With r2SCAN+rVV10, we obtain for TlPb2NpCl8 (thallium lead neptunium chloride) (space group Pmmm) a hole effective mass along b of 6.2 m_0.
As measured, O2Ti (anatase, I41/amd) has a hole mass of 0.8 m_e (298 K) and a hole mass of 0.8 m_e. Calculations on hollandite O2Ti with r²SCAN yield a valence-band hole effective mass within the ab plane of 2.5 m_0 and a m*_h,∥c of 4.5 m_0.